Calculated properties

ZnGa2SiAs4 (I-42m, no. 121) was studied in r²SCAN, where its square root of the per-axis mean-square displacement (MSD) of Zn at 0 K equals 0.047 Å, its square root of the per-axis mean-square displacement (MSD) of Ga at 0 K equals 0.043 Å, its square root of the per-axis mean-square displacement (MSD) of Si at 0 K equals 0.048 Å and its square root of the per-axis mean-square displacement (MSD) of As at 0 K equals 0.040 Å.